an O-decorated As vacancy near the Al₂O₃ interface on the As-terminated In₀.₅Ga₀.₅As(001) surface (1.1 Å inside the In₀.₅Ga₀.₅As from interface 1, where its top As-terminated (001) surface meets Al₂O₃) was studied in HSE06 (remark: one site in one model; not checked against measurements), where its E_pass (vs. O₂ molecules, EF at In₀.₅Ga₀.₅As midgap, exothermic if negative) equals -3.34 eV and its passivation reaction energy (negative if exothermic) from H2O, releasing H2 (Fermi level at mid-gap of In0.5Ga0.5As) equals -0.73 eV.

a regular Si-Si bond near the Si₄O₅N₂/Si(001) interface with an O atom added (d_int = 0.1 Å (in a-Si₄O₅N₂, from interface #2)) was studied in r2SCAN (remark: one site in one model; a lower state of another sort isn't counted; the defect moves or rebonds away from this site; not checked against measurements), where its ΔE_pass (molecular O₂ reference, EF at Si midgap, negative if exothermic) equals -3.50 eV and its passivation energy using H₂O, liberating H₂, negative when exothermic, with EF at gap centre of Si equals -1.02 eV.

Within r2SCAN, a Si dangling bond (backed by three O) with added O near the interface of nitrided SiO2 on Si(001) (5.9 Å into the amorphous SiO2 from interface 1) (remark: one site in one model; the site was built around H, so may be tight; a lower structure may be missing; the passivant also bonds to other atoms; not checked against measurements) is found to have a ΔE_pass (molecular O₂ reference, EF at Si midgap, negative if exothermic) of -3.88 eV and a passivation energy using H₂O, liberating H₂, negative when exothermic, with EF at gap centre of Si of -1.40 eV.